DFT results

Q: What does r²SCAN+rVV10 give for a bilayer of GaSe-type Ga2SeTe (Se-Ga-Ga-Te from the bottom) on GaSe-type Ga2SeTe (Te-Ga-Ga-Se from the bottom) sliding from AbbA BaaB to AbbA CbbC stacking (stacking listed bottom to top, anions in uppercase) (remark: not checked against measurements)?
A: The lattice constant (fixed at the monolayer value) is 3.914 angstrom, the magnitude of the electrostatic potential step across a lone GaSe-type Ga2SeTe layer on this lattice is 0.357 V, the interlayer binding energy (in AbbA CbbC stacking) is 14.91 meV/Å², the sliding energy barrier out of the AbbA CbbC stacking is 20.25 meV per unit cell, the sliding barrier per area (out of AbbA CbbC stacking) is 1.526 meV/Å² and the sliding barrier height leaving AbbA BaaB stacking is 15.38 meV per unit cell.

Q: What does r²SCAN+rVV10 give for a 6-layer stack of WS2 in AbA CaC AbA CaC AbA BcB stacking (stacking listed bottom to top, anions in uppercase)?
A: The lattice constant (fixed at the monolayer value) is 3.173 angstrom, the Δφ (electrostatic potential in vacuum, above minus below) is -54.9 mV and the out-of-plane polarization P_2D (positive upward) is -0.486 pC/m.

Task: estimate the r²SCAN+rVV10 result for a parallel bilayer of Bi2SeTe2 sliding from AbCaB CaBcA to AbCaB AbCaB stacking (sites lettered from the bottom, anions in capitals).
Answer: lattice constant (fixed at the monolayer value) 4.285 angstrom

Q: What does r²SCAN+rVV10 give for a bilayer of PtSSe (S-Pt-Se from the bottom) on GaS sliding from AbbA BcA to AbbA CaB stacking (atomic planes listed from the bottom, A/B/C for anions, layers strained to share one in-plane unit cell) (remark: not checked against measurements)?
A: The lattice constant is 3.591 angstrom, the GaS layer biaxial strain is 0.40 %, the in-plane strain of the PtSSe layer (S-Pt-Se from the bottom), biaxial is -0.44 %, the magnitude of ΔV across a lone PtSSe layer on this lattice is 0.737 V, the change in electrostatic potential difference across the slab (vacuum above minus vacuum below) is 106.2 mV and the 2D switchable OOP polarization (half the absolute change in dipole moment per area) is 0.470 pC/m.

Q: What does DFT-PBEsol give for a CuInP2S6-type monolayer of CuInP2Se6 (at -2% biaxial strain, relaxed from a polar start, dipole pointing up) (remark: not checked against measurements; another form is lower than the polar one)?
A: The lattice constant is 6.239 angstrom, the thickness between the outermost atomic planes is 3.51 angstrom, the out-of-plane polarization P_2D (positive upward) is 2.85 pC/m, the out-of-plane electrostatic potential difference Δφ, vacuum above minus below is 0.322 V and the average in-plane 2D stress σ_2D, tensile positive is -1.98 N/m.

Q: What does r²SCAN+rVV10 give for HfSSe(S-Hf-Se)/HfSe2 on sliding AbC AcB → AbC BaC, HfSSe on top and its atoms listed from the bottom (atomic planes listed from the bottom, A/B/C for anions, layers strained to share one in-plane unit cell) (remark: not checked against measurements)?
A: The lattice constant is 3.716 angstrom, the HfSe2 layer biaxial strain is -0.85 %, the in-plane strain of the HfSSe layer (S-Hf-Se from the bottom), biaxial is 0.81 %, the magnitude of ΔV across a lone HfSSe layer on this lattice is 0.069 V, the change in electrostatic potential difference across the slab (vacuum above minus vacuum below) is -67.5 mV and the 2D switchable OOP polarization (half the absolute change in dipole moment per area) is 0.299 pC/m.

Q: What does r²SCAN+rVV10 give for an antiparallel bilayer of GaSe-type AlS on GaS sliding from AbbA BaaB to AbbA CbbC stacking (atomic planes listed from the bottom, A/B/C for anions, layers strained to share one in-plane unit cell) (remark: not checked against measurements)?
A: The lattice constant is 3.567 angstrom, the GaS layer biaxial strain is -0.27 %, the biaxial strain of the GaSe-type AlS layer is 0.27 %, the change in electrostatic potential difference across the slab (vacuum above minus vacuum below) is 21.4 mV, the 2D switchable OOP polarization (half the absolute change in dipole moment per area) is 0.095 pC/m and the interlayer binding energy (in AbbA BaaB stacking) is 14.98 meV/Å².

Q: What does DFT (LDA) give for a bilayer of GaSe-type GaInSe2 (Se-Ga-In-Se from the bottom) on SnSe2 sliding from AbC AccA to AbC BaaB stacking (sites lettered from the bottom, anions in capitals, strained to a common lattice) (remark: not checked against measurements)?
A: The lattice constant is 3.797 angstrom, the change in electrostatic potential difference across the slab (vacuum above minus vacuum below) is -118.9 mV, the 2D switchable OOP polarization (half the absolute change in dipole moment per area) is 0.527 pC/m, the sliding barrier per unit cell out of AbC AccA stacking is 22.37 meV per unit cell, the ΔE/A for sliding out of AbC AccA stacking is 1.792 meV/Å^2 and the ΔE_s per unit cell, starting from AbC BaaB stacking is 15.48 meV per unit cell.